DFT results

Task: estimate the DFT (r2SCAN) result for Mn2VS4 in P-1, triclinic.
Answer: K_0 67 GPa